r²SCAN run on InGaZnO4 (amorphous, low density, 5.24 g/cm³), O atom (bonded to 2 Ga and 1 Zn at 1.81 to 1.93 Å), defect-free, quenched sample 2 (remark: such values missed their lab check; a learned potential made the glass) finished: quadrupole coupling C_Q of ¹⁷O = 5.35 MHz, field-gradient asymmetry η = 0.18